Cr2Nb2CN in P4mm, -2.25% biaxial strain in (001), no Poisson relaxation by PET-OMAD-S (machine-learned potential) → energy relative to the unstrained cell 25.58 meV/atom, mean in-plane stress, positive in tension -17.52 GPa
Co7Fe in P-6m2, (0001) plane strained biaxially by +1.6% by SevenNet-l3i5 (machine-learned potential) → energy relative to the unstrained cell 4.969 meV/atom, mean in-plane stress, positive in tension 4.763 GPa
K2TaSbO6 in P4/mmm, +1% uniaxial strain along [110] by DFT (r2SCAN) → energy relative to the unstrained cell 1.069 meV/atom, uniaxial stress, positive in tension 2.982 GPa
Y2LuLaO6 in P3m1, (0001) plane strained biaxially by -1.5% by MACE-MPA-0 (machine-learned potential) → energy relative to the unstrained cell 5.078 meV/atom, mean in-plane stress, positive in tension -3.922 GPa